Calculated properties

Formula & Symmetry & System & Theory & Remark & Result \\
\hline
TaS₂ & - & isolated sheet & DFT (LDA) & - & density of states within about 0.4 eV of the Fermi level 0.632 states/eV per atom \\
Hg₇GaSr₈ & #227 & far pair & DFT-PBE & - & density of states within about 0.4 eV of the Fermi level 0.676 states/eV per atom; interaction energy of the pair (negative for attraction) -0.004 eV \\
ordered TiSi₀.₇₅Ge₀.₂₅ & #10 & Al(Si) center (site 2 of 3), under -1% of biaxial strain in the (001) plane (on the ordered crystal's own axes), 16.7% Al & DFT-PBEsol & - & density of states within about 0.4 eV of the Fermi level 0.642 states/eV per atom \\
Sc2BC2 & I4/mmm & neutral N interstitial, under -0.75% of biaxial strain in the (001) plane, 25-atom cell & DFT-PBEsol & - & density of states within about 0.4 eV of the Fermi level 0.266 states/eV per atom \\
NbMo3S8 & Pmm2 & - & DFT (LDA) & - & density of states within about 0.4 eV of the Fermi level 0.241 states/eV per atom \\
Zn4ZrP2As2 & P4/mmm & neutral As vacancy (4-fold site), 36-atom cell & DFT-PBE & - & density of states within about 0.4 eV of the Fermi level 0.250 states/eV per atom \\
NbTaN & #156 & - & DFT-PBEsol & - & density of states within about 0.4 eV of the Fermi level 0.428 states/eV per atom \\
In & P63/mmc & - & DFT-PBE & - & density of states within about 0.4 eV of the Fermi level 0.498 states/eV per atom \\
AuSb₂ & #205 & - & LAK & - & density of states within about 0.4 eV of the Fermi level 0.397 states/eV per atom \\
HfSiTe & #129 & Se(Te) center, 1 in 8 & rev-vdW-DF2 & - & density of states within about 0.4 eV of the Fermi level 0.219 states/eV per atom \\
bcc Ni & - & - & DFT-r2SCAN & doubtful & density of states within about 0.4 eV of the Fermi level 1.309 states/eV per atom; spin polarisation near the Fermi level -71.85 % \\
Al₂Rh & #123 & Nᵢ⁰ center, 24-atom cell & DFT (LDA) & - & density of states within about 0.4 eV of the Fermi level 0.302 states/eV per atom \\
ordered Al₀.₅In₀.₅ & #123 & - & DFT-PBE & - & density of states within about 0.4 eV of the Fermi level 0.436 states/eV per atom; Drude plasma energy (mean over directions) 11.89 eV; Drude plasma energy (in the basal plane) 11.42 eV; Drude plasma energy (along c) 12.79 eV; resistivity times mean free path, ρλ (mean over directions) 5.766 10⁻¹⁶ Ω m²; resistivity times mean free path, ρλ (in the basal plane) 6.156 10⁻¹⁶ Ω m² \\
ordered Ta₁.₅Nb₁.₅VN₄ & #156 & B(N) center (site 7 of 8), 4.17% B & DFT-PBEsol & - & density of states within about 0.4 eV of the Fermi level 0.225 states/eV per atom \\
SnHf₃Se₈ & #164 & V(Se)⁰ center (next to 3 Hf), 36-atom cell & PBE+D3(BJ) & - & density of states within about 0.4 eV of the Fermi level 0.141 states/eV per atom \\
ReSnS₄ & #187 & - & PBE+D3(BJ) & - & density of states within about 0.4 eV of the Fermi level 0.343 states/eV per atom \\
Si₃CGe₂ & #156 & - & DFT (LDA) & - & density of states within about 0.4 eV of the Fermi level 0.136 states/eV per atom \\
GaAl₅As₃I₃ & #8 & - & rVV10 & - & density of states within about 0.4 eV of the Fermi level 0.210 states/eV per atom \\
Ga₃Ti₅ & #193 & Zn(Ga) center, 8.33% Zn & DFT-PBE & - & density of states within about 0.4 eV of the Fermi level 1.013 states/eV per atom \\
W₂TaN₃ & #187 & V(N)⁰ center (next to 3 Ta and 3 W), 24-atom cell & DFT-PBE & - & density of states within about 0.4 eV of the Fermi level 0.391 states/eV per atom \\
TiWZr₂Se₈ & #10 & - & rev-vdW-DF2 & - & density of states within about 0.4 eV of the Fermi level 0.478 states/eV per atom \\
Ga₂NAs & #156 & Ge(As) center (site 1 of 4), 25% Ge & PBEsol+D3(BJ) & - & density of states within about 0.4 eV of the Fermi level 0.147 states/eV per atom \\
TaScN₂ & #194 & C(N) center, 1 in 16 & DFT-r2SCAN & - & density of states within about 0.4 eV of the Fermi level 0.140 states/eV per atom \\
BiReO₄ & #63 & Cᵢ⁰ center, 24-atom cell & DFT (LDA) & doubtful: the average over energy may be far from the value at the Fermi level itself, and can even change the other way & density of states within about 0.4 eV of the Fermi level 0.154 states/eV per atom \\
Al₉Nb₂Ta & #71 & V(Al)⁰ center (site 4 of 4), 36-atom cell & vdW-DF-cx & - & density of states within about 0.4 eV of the Fermi level 0.317 states/eV per atom \\
Ti₂ZrHf₃C₃N₃ & #157 & - & rev-vdW-DF2 & - & density of states within about 0.4 eV of the Fermi level 0.344 states/eV per atom \\
ZrVCN & #156 & - & AM05 & - & density of states within about 0.4 eV of the Fermi level 0.709 states/eV per atom; largest spin moment on one atom 0.000 μB \\
Cd₃SeTe₂ & #5 & V(Se)⁰ center, 24-atom cell & DFT-PBE & doubtful: the average over energy may be far from the value at the Fermi level itself, and can even change the other way & density of states within about 0.4 eV of the Fermi level 0.014 states/eV per atom \\
AlCo₈NbTi₂ & #25 & - & DFT-PBEsol & - & density of states within about 0.4 eV of the Fermi level 1.368 states/eV per atom; spin polarisation near the Fermi level -0.70 %; largest spin moment on one atom 0.019 μB \\
Fe₄SrBaP₃Br₃ & #38 & - & DFT (LDA) & - & density of states within about 0.4 eV of the Fermi level 0.729 states/eV per atom; spin polarisation near the Fermi level -26.92 %; largest spin moment on one atom 2.112 μB \\
W2Mo2SeTe7 & Pm & - & rVV10 & - & density of states within about 0.4 eV of the Fermi level 0.322 states/eV per atom \\
ZrTiCN & #160 & B(C) center, 1 in 7 & DFT-PBEsol & - & density of states within about 0.4 eV of the Fermi level 0.294 states/eV per atom \\